DFT results

With r2SCAN, we obtain for Ta24W7Mo in Fm-3m a modulus of rigidity of 69 GPa and a Young's modulus of 187 GPa.

With DD-r²SCANH with spin-orbit coupling, we obtain for Cu2Ga2Te3S in C2 a DD-r2SCANH minimum direct gap minus fundamental gap of 0.00 eV.